Calculated properties

aqueous cleavage of the Si-As bond of Si(OH)3-AsH2 (a cluster model of arsenic-doped silicon) by HF2⁻, 3 additional explicit water molecules, 1 M etchant, associative mechanism
functional: B3LYP-D4/C-PCM
remark: this method missed its lab check
rise in G at 25 °C evaluated between the same two points as the ωB97M-V barrier: 62.0 kJ/mol

additional Zn atom in organosilicate glass (SiCOH) with a 25% fraction of CH<sub>2</sub> bridging groups, charge state q = 0, lowest-energy site per supercell, averaged over supercells
functional: r2SCAN meta-GGA
remark: not checked against measurements; the glass is a bond-switching model
E<sub>sol</sub> (ref. bulk Zn): 1.24 eV
incorporation energy relative to an isolated Zn atom: -0.24 eV

amorphous HfO2 on amorphous InGaZnO4, model's 4 O atoms bonded to two Hf and one Zn in the amorphous HfO2 in a stack
functional: PBEsol on HSE06 geometries
remark: atoms' shifts narrowly missed their lab check; one small model of the interface; the band offset between the layers probably has the wrong sign
average initial-state oxygen 1s core-level binding energy shift with respect to the mean line position within the amorphous InGaZnO<sub>4</sub>: -0.70 eV
lowest initial-state shift ΔE<sub>B</sub> of the O 1s level relative to its mean in the interior of the amorphous InGaZnO<sub>4</sub>: -0.94 eV
maximum initial-state O 1s core-level shift relative to the mean line inside the amorphous InGaZnO<sub>4</sub>: -0.42 eV

bare Mo(110) vs. a-SiO<sub>2</sub> (4.1 OH/nm²), initial uptake of dicarbonyl(methylcyclopentadienyl)(nitrosyl)molybdenum after the inhibitor acetylacetone (enol) (100 Pa; a layer with a one-molecule gap in each cell wherever it stays), partial pressure of the precursor: 10 Pa
functional: transition-state theory on optB88-vdW//r2SCAN+rVV10 (no better than guessing on published processes)
remark: r2SCAN+rVV10 missed its lab check on sticking probabilities; first steps on ideal surfaces, not a film's selectivity; one patch of a glass that a learned potential made; the slab has a lower form; this approach missed its lab check on selectivity; uptake on Mo(110) may be too high
log10 of the uptake rate ratio of Mo(110) to SiO<sub>2</sub> at 250 °C: 9.9
log10 of the uptake rate ratio of Mo(110) to SiO<sub>2</sub> at 350 °C: 9.1

Ag–Te pair (neutral atoms, isolated), lowest-energy spin-unrestricted solution found
functional: scalar-relativistic r2SCAN
expectation value of the S² operator with the atoms 0.35 Å apart: 3.76
expectation value of the S² operator with the atoms 0.4 Å apart: 3.76
expectation value of the S² operator with the atoms 0.45 Å apart: 0.76
expectation value of the S² operator with the atoms 0.5 Å apart: 0.75
expectation value of the S² operator with the atoms 0.6 Å apart: 0.75
expectation value of the S² operator with the atoms 0.7 Å apart: 0.76

the gas-phase dissociative ionization e⁻ + HfCp2Me → HfCpMe + Cp⁺ + 2 e⁻
functional: B2GP-PLYP-D3(BJ)//ωB97X-D3(BJ)
remark: not checked against measurements
0 K thermochemical threshold energy: 13.09 eV

wurtzite Zn<sub>0.67</sub>Mg<sub>0.33</sub>O with substitutional Li on 4.17% of cations, charge-compensated by O vacancies on 2.08% of the O sublattice, fully relaxed, single Zn<sub>30</sub>Mg<sub>16</sub>Li<sub>2</sub>O<sub>47</sub> SQS
functional: r2SCAN+rVV10
effective CN of O: 4.0
mean O bond length: 1.963 Å

gas-phase reaction TiMeCl3 → TiCl3 + Me
functional: a collision-limit estimate on CCSD(T)//PBE0-D3(BJ)
remark: not checked against measurements
log₁₀ of the upper-bound high-pressure-limit rate coefficient in s⁻¹ at 200 °C: -7.0
log₁₀ of the upper-bound high-pressure-limit rate coefficient in s⁻¹ at 300 °C: -2.7
log₁₀ of the upper-bound high-pressure-limit rate coefficient in s⁻¹ at 400 °C: 0.3

α-gallium nitride, W<sub>i</sub> diffusion, path: the lowest for long-range travel within one plane, charge +3
functional: r2SCAN meta-GGA
remark: the supercell may bias an open shell's anisotropy; not checked against measurements
lowest eigenvalue of the saddle-point elastic dipole tensor relative to the orientation-averaged ground state (positive for lattice expansion): -5.8 eV
middle eigenvalue of ΔP = P<sub>saddle</sub> − ⟨P<sub>ground</sub> state⟩, with ⟨ ⟩ the average over orientations (positive for lattice expansion): 1.8 eV
maximum eigenvalue of the elastic dipole difference P<sub>saddle</sub> − ⟨P<sub>gs</sub>⟩, with ⟨ ⟩ the average over orientations (positive = expansive): 10.5 eV

MFM capacitor at V = 0 (film: Pca21 Hf<sub>0.5</sub>Zr<sub>0.5</sub>O<sub>2</sub> (001), both electrodes: Mo (110)), 8 cation planes thick, ordered alloy, bcc Mo strained to fit the film, abrupt single-domain model, polarization counted from cubic fluorite, with 1 O added for each outermost cation at its top interface
functional: LDA on r2SCAN+rVV10 geometries
remark: not checked against measurements
change in mean electron barrier of both interfaces on polarization reversal (P<sub>up</sub> − P<sub>down</sub>): -0.07 eV
energy difference between polarization states (up minus down): -0.35 J/m^2

ordered Sc<sub>0.125</sub>Al<sub>0.875</sub>N (Cm, #8), C<sub>N</sub> defect, ordered alloy, Wyckoff position 4b coordinated by 3 Al and 1 Sc atoms at 1.91 Å on average
functional: G0W0 from r2SCAN + r2SCAN relaxation energies
remark: an unsure finite-size correction; the host's gap may be too narrow; not converged with the cell's size; not checked against measurements
charge-state transition level (4+/3+) referenced to the VBM: 0.55 eV

β-silicon nitride, Pt<sub>i</sub> defect, charge -1, spin 1/2, about C3h symmetry, nucleus: Pt with 9 N at 2.55 to 2.93 Å and 3 Si at 2.58 Å, part of the defect and with the most spin
functional: HSE06 hybrid DFT
remark: transition-metal guests' couplings missed their lab check; this charge is never the stable one; much of the isotropic part may be the PAW potential's error; the orbital term is left out, and may be large
isotropic ¹⁹⁵Pt hyperfine coupling constant A<sub>iso</sub>: 26389 MHz